Calculated properties

[RPBE//r²SCAN+rVV10] fluorine-terminated m-ZrO2(-111) with a F surface density of 18.0 nm⁻², reaction Zr(acnac)* + 3 F* → Zr vacancy + ZrF3(acnac)(g) (acnac = 4-iminopent-2-en-2-olate) at a top Zr atom (originally bonded to 6 F; already out on the surface, 6.4 Å from its lattice site), rebuilt surface geometry, in-plane cell area 1.33 nm² (remark: not checked against measurements; includes a rearrangement of the surface; the surface has many rebuilt forms, and lower ones may exist; the surface is metastable, as it has a lower form): desorption energy (E_des) of the etch product = 0.49 eV
[rev-vdW-DF2//r²SCAN+rVV10] (111) facet of CdF2, reaction Cd(OCH3)* + F* → Cd vacancy + CdF(OCH3)(g) at a top Cd atom (originally bonded to 7 F), cell area 1.50 nm² (remark: not checked against measurements; a state may be metastable): desorption energy (E_des) of the etch product = 3.93 eV